First-principles data

compound; space group; system; functional; result
FePdZr; Imma; -; revPBE; "density of states within about 0.2 eV of the Fermi energy 1.081 states/eV per atom; DOS spin polarization near EF -39.80 %; maximum local spin moment 2.337 μ_B"
ordered Ta0.5Nb0.5C; P-6m2; -0.8% biaxial strain in the (0001) plane; PBEsol; "density of states within about 0.2 eV of the Fermi energy 0.769 states/eV per atom; mean Fermi velocity ⟨vF⟩ 3.579 10⁵ m/s"
FeB-type BMn; -; +2% uniaxial strain along [100], other dimensions held; PBE; "density of states within about 0.2 eV of the Fermi energy 0.475 states/eV per atom; DOS spin polarization near EF 27.23 %; maximum local spin moment 1.988 μ_B; total energy per atom referenced to zero strain 3.787 meV per atom; stress along the uniaxial loading direction (positive for tension) 7.460 GPa"
Ge2MoSi2W; P4/mmm; -; r²SCAN; density of states within about 0.2 eV of the Fermi energy 0.101 states/eV per atom
CNbSSc; R3m; -0.8% uniaxial strain along [0001]; r²SCAN; "density of states within about 0.2 eV of the Fermi energy 0.271 states/eV per atom; mean Fermi velocity ⟨vF⟩ 3.309 10⁵ m/s; total energy per atom referenced to zero strain 0.812 meV per atom; stress along the uniaxial loading direction (positive for tension) -2.027 GPa"
N3NbTaTi; Imm2; +1% uniaxial strain along [010]; LAK; "density of states within about 0.2 eV of the Fermi energy 0.356 states/eV per atom; total energy per atom referenced to zero strain 2.015 meV per atom; stress along the uniaxial loading direction (positive for tension) 5.303 GPa"
NbScSn4; F222; -; r²SCAN; density of states within about 0.2 eV of the Fermi energy 0.368 states/eV per atom
ordered Si0.5Ge0.5; P6_3/mmc; -; GFN1-xTB (tight binding); "density of states within about 0.2 eV of the Fermi energy 0.494 states/eV per atom; mean Fermi velocity ⟨vF⟩ 6.309 10⁵ m/s; energy relative to the P3m1 phase 363.4 meV per atom"
face-centered cubic Mo; -; -; r²SCAN; "density of states within about 0.2 eV of the Fermi energy 1.158 states/eV per atom; mean Fermi velocity ⟨vF⟩ 5.611 10⁵ m/s"
ScVMo2; P2/m; +3% biaxial strain in the (010) plane; r²SCAN; "density of states within about 0.2 eV of the Fermi energy 0.936 states/eV per atom; mean Fermi velocity ⟨vF⟩ 3.896 10⁵ m/s; total energy per atom referenced to zero strain 14.77 meV per atom; average in-plane normal stress (+ tensile, − compressive) 4.223 GPa"
MoN2Nb; Pmm2; -1.2% biaxial strain in the (001) plane; PBE; "density of states within about 0.2 eV of the Fermi energy 0.393 states/eV per atom; total energy per atom referenced to zero strain 7.363 meV per atom; average in-plane normal stress (+ tensile, − compressive) -9.468 GPa"
RuMoN2; R-3m; -; PBEsol; "density of states within about 0.2 eV of the Fermi energy 0.673 states/eV per atom; mean Fermi velocity ⟨vF⟩ 4.746 10⁵ m/s"